[r²SCAN+rVV10] Ti-Hf-Y-O glass (cation ratio Ti:Hf:Y = 44:32:24) (remark: a learned potential made the glass): Cahill-Pohl minimum thermal conductivity at 300 K = 1.0 W/(m K), Cahill-Pohl minimum thermal conductivity at high temperature = 1.2 W/(m K), longitudinal speed of sound = 5.40 km/s, transverse speed of sound = 2.80 km/s
[r²SCAN+rVV10] Si-P-Mg-O glass (cation ratio Si:P:Mg = 70:16:14) (remark: a learned potential made the glass): Cahill-Pohl minimum thermal conductivity at 300 K = 1.0 W/(m K), Cahill-Pohl minimum thermal conductivity at high temperature = 1.2 W/(m K), longitudinal speed of sound = 5.79 km/s, transverse speed of sound = 3.41 km/s
[r²SCAN+rVV10] amorphous As39Ge8Te53 (remark: a learned potential made the glass; its conductivities tend to be high): Cahill-Pohl minimum thermal conductivity at 300 K = 0.25 W/(m K), Cahill-Pohl minimum thermal conductivity at high temperature = 0.25 W/(m K), longitudinal speed of sound = 2.22 km/s, transverse speed of sound = 1.19 km/s
[r²SCAN+rVV10] amorphous Sn57Zn20Ga14Al9 oxide (remark: a learned potential made the glass): Cahill-Pohl minimum thermal conductivity at 300 K = 1.0 W/(m K), Cahill-Pohl minimum thermal conductivity at high temperature = 1.1 W/(m K), longitudinal speed of sound = 5.44 km/s, transverse speed of sound = 2.79 km/s
[r²SCAN+rVV10] amorphous C85B10Si5 at 3.046 g/cm³ (remark: a learned potential made the glass): Cahill-Pohl minimum thermal conductivity at 300 K = 1.9 W/(m K), Cahill-Pohl minimum thermal conductivity at high temperature = 4.9 W/(m K), longitudinal speed of sound = 14.4 km/s, transverse speed of sound = 8.88 km/s
[r²SCAN+rVV10] Si-Al-Zr-O glass (cation ratio Si:Al:Zr = 55:36:9) (remark: a learned potential made the glass): Cahill-Pohl minimum thermal conductivity at 300 K = 1.1 W/(m K), Cahill-Pohl minimum thermal conductivity at high temperature = 1.3 W/(m K), longitudinal speed of sound = 6.07 km/s, transverse speed of sound = 3.44 km/s
[r²SCAN+rVV10] silicon-antimony-tellurium-selenium glass (7 at.% Si, 18 at.% Sb, 70 at.% Te and 5 at.% Se) (remark: a learned potential made the glass; its conductivities tend to be high): Cahill-Pohl minimum thermal conductivity at 300 K = 0.23 W/(m K), Cahill-Pohl minimum thermal conductivity at high temperature = 0.23 W/(m K), longitudinal speed of sound = 2.17 km/s, transverse speed of sound = 1.15 km/s
[r²SCAN+rVV10] Y-doped SiO2 glass (15 cation % Y) (remark: a learned potential made the glass): Cahill-Pohl minimum thermal conductivity at 300 K = 1.0 W/(m K), Cahill-Pohl minimum thermal conductivity at high temperature = 1.2 W/(m K), longitudinal speed of sound = 5.73 km/s, transverse speed of sound = 3.41 km/s
[r²SCAN+rVV10] Zr26.6Sc8.3Hf4.8O30.8N29.6 glass (remark: a learned potential made the glass): Cahill-Pohl minimum thermal conductivity at 300 K = 1.1 W/(m K), Cahill-Pohl minimum thermal conductivity at high temperature = 1.2 W/(m K), longitudinal speed of sound = 6.08 km/s, transverse speed of sound = 3.14 km/s
[r²SCAN+rVV10] SiC0.351 glass (ρ = 2.487 g/cm³) (remark: a learned potential made the glass): Cahill-Pohl minimum thermal conductivity at 300 K = 1.3 W/(m K), Cahill-Pohl minimum thermal conductivity at high temperature = 1.7 W/(m K), longitudinal speed of sound = 8.55 km/s, transverse speed of sound = 5.14 km/s
[r²SCAN+rVV10] amorphous Ga67In18Zn9Al6 oxide (remark: a learned potential made the glass): Cahill-Pohl minimum thermal conductivity at 300 K = 1.0 W/(m K), Cahill-Pohl minimum thermal conductivity at high temperature = 1.2 W/(m K), longitudinal speed of sound = 5.47 km/s, transverse speed of sound = 2.82 km/s